Simulation summary

According to rev-vdW-DF2, the terbium copper telluride TbCuTe2 in P3m1 (remark: 4f moments left out) has a magnetic moment of 0.0 Bohr magnetons per atom. At the r2SCAN level, the rhodium gallium silicide Rh5Ga2Si in Pbam shows a magnetic moment of 0.0 Bohr magnetons per atom. According to HSE06+D3, the erbium bismuth chloride ErBiCl6 in C2 (remark: 4f moments left out) has a magnetic moment of 0.0 Bohr magnetons per atom. At the r2SCAN level, Ca7Al3N2 in Cmmm shows a magnetic moment of 0.0 Bohr magnetons per atom. At the HSE06+D3 level, CuIn2PSe2 in I-4m2 shows a magnetic moment of 0.0 Bohr magnetons per atom. At the r2SCAN level, the scandium copper selenide Sc2CuSe in Cmcm shows a magnetic moment of 0.0 Bohr magnetons per atom. At the r2SCAN+rVV10 level, the bismuth chromium oxide Bi6Cr2O15 in Ccc2 shows a magnetic moment of 0.0 Bohr magnetons per atom. At the r2SCAN level, Ti3ON3 in I-43m shows a magnetic moment of 0.0 Bohr magnetons per atom. According to HSEsol, the mercury zinc tin selenide Hg7Zn24SnSe32 in Cm has a magnetic moment of 0.0 Bohr magnetons per atom. According to r2SCAN+rVV10, the zirconium niobium carbide ZrNb2C in Cmmm has a magnetic moment of 0.0 Bohr magnetons per atom. At the r2SCAN level, LiCoGa5 in P4/mbm shows a magnetic moment of 0.0 Bohr magnetons per atom. At the r2SCAN level, Zr5AsS4 in Immm shows a magnetic moment of 0.0 Bohr magnetons per atom. At the r2SCAN+rVV10 level, Y2GeAs in Cmcm shows a magnetic moment of 0.0 Bohr magnetons per atom. At the r2SCAN level, the copper zirconium telluride Cu4ZrTe4 in P-43m shows a magnetic moment of 0.0 Bohr magnetons per atom. According to r2SCAN, the copper carbide Cu8C in Fm-3m has a magnetic moment of 0.0 Bohr magnetons per atom. At the r2SCAN level, CrRh5 in C2/m shows a magnetic moment of 0.2 Bohr magnetons per atom.